Computed values

ordered In0.5Ga0.5Te (P-6m2, #187) by PET-OMat-S+D3(BJ) (machine-learned potential) (remark: without LO-TO splitting) → top zone-centre optical mode 269 cm-1
Co2PdNi (Cmmm, #65) by MACE-MPA-0 (machine-learned potential) (remark: without LO-TO splitting) → top zone-centre optical mode 260 cm-1
CeNO4 (Cmcm, #63) by MACE-MPA-0 (machine-learned potential) (remark: without LO-TO splitting) → top zone-centre optical mode 1249 cm-1
ordered ZnS0.5Te0.5 (R3m, #160) by Stillinger-Weber (force field) (remark: without LO-TO splitting) → top zone-centre optical mode 419 cm-1
Ga2AlPAs2 (Imm2), +1% biaxial strain in the (001) plane by PBE (remark: without LO-TO splitting) → top zone-centre optical mode 397 cm-1
ordered Sc0.6In0.4N (Immm, #71) by MACE-MPA-0 (machine-learned potential) (remark: without LO-TO splitting) → top zone-centre optical mode 581 cm-1
Ni2Si (dinickel silicide) (I4/mmm, #139) by SevenNet-0 (machine-learned potential) (remark: doubtful; without LO-TO splitting) → top zone-centre optical mode 390 cm-1
ordered InP0.5As0.5 (P-4m2, #115), (110) in-plane biaxial strain of -1% by PET-OMAD-S (machine-learned potential) (remark: without LO-TO splitting) → top zone-centre optical mode 302 cm-1